{"formula": "SrFeIrSe₆", "sg": "No. 149", "xc": "PBEsol+SOC", "magnetization M [Bohr magnetons per atom]": 0.12}
{"formula": "La2Cr4SiGe3C2", "sg": "I4mm", "xc": "MN15-L", "magnetization M [Bohr magnetons per atom]": 0.76}
{"formula": "CaMn2P2", "sg": "P21/m", "xc": "PBEsol+SOC", "remark": "doubtful", "magnetization M [Bohr magnetons per atom]": 0.35}
{"formula": "Sc₃Zr₂TiCo₆", "sg": "No. 65", "xc": "GGA-PBEsol", "remark": "doubtful: two programs disagree under PBEsol", "magnetization M [Bohr magnetons per atom]": 0.23}